First-principles data

Q: What does HSE06-D3//r2SCAN+rVV10 give for GaMe3 adsorbed on α-cristobalite SiO2(101) with 4.9 F per nm² (0.61 intact molecules per nm²) (remark: not checked against measurements)?
A: The adsorption energy (negative if bound) is -0.47 eV.

Task: estimate the HSE06-D3//r2SCAN+rVV10 result for Ti(NMe2)4 adsorbed on Si(111), with one H on each top Si atom (0.87 intact molecules per nm²) (remark: not checked against measurements).
Answer: adsorption energy (negative if bound) -0.68 eV

Task: estimate the rev-vdW-DF2 result for adsorbed Ni(CH<sub>2</sub>CHCH<sub>2</sub>)<sub>2</sub> on Ni/Si-terminated NiSi(111) (remark: this method missed its lab check).
Answer: adsorption energy E<sub>ads</sub> (negative = bound) -3.20 eV and E<sub>form</sub> (ref. Ni(s), CH<sub>4</sub>(g), H<sub>2</sub>(g)) 4.11 eV

Task: estimate the HSE06-D3//r2SCAN+rVV10 result for atomic Cl adsorbed on AlN(0001), with three F for every four top Al atoms (surface concentration 1.00E14 cm-2) (remark: not checked against measurements; the slab has an unscreened polarization field; a bond of the surface opens).
Answer: adsorption energy (negative if bound) -1.47 eV and adsorption energy relative to ½ Cl<sub>2</sub> -0.15 eV

Q: What does r2SCAN+rVV10//rev-vdW-DF2 give for adsorbed O<sub>3</sub> on Ru(0001) with preadsorbed O at 9.8 atoms/nm² (slab area 1.02 × 10⁻¹⁴ cm² per cell) (remark: the same calculation in rev-vdW-DF2 missed its lab check on clean surfaces; an adsorbed state may be short-lived; it may split as it lands)?
A: The adsorption energy E<sub>ads</sub> (negative = bound) is -3.03 eV.

Q: What does HSE06-D3//r2SCAN+rVV10 give for C<sub>2</sub>H<sub>4</sub> on an amorphous Al<sub>2</sub>O<sub>3</sub> film surface with [OH] = 7.2 nm⁻² (0.90 intact molecules per nm²) (remark: not checked against measurements; one small patch, and a learned potential made the glass; the surface is metastable, as it has a lower form)?
A: The adsorption energy (negative if bound) is -0.47 eV.

Q: What does r2SCAN+rVV10 give for EtOH adsorbed on fluorinated β-Ga2O3(010), with 2.9 terminal F and 8.7 bridging F per nm² (0.73 intact molecules per nm²) (remark: not checked against measurements; the surface is metastable, as it has a lower form)?
A: The adsorption energy (negative if bound) is -1.95 eV.

Task: estimate the RPA@PBEsol//r2SCAN+rVV10 result for CH<sub>4</sub> adsorbed on the clean Mo(110) surface (0.89 intact molecules per nm²) (remark: not checked against measurements).
Answer: adsorption energy (negative if bound) 0.00 eV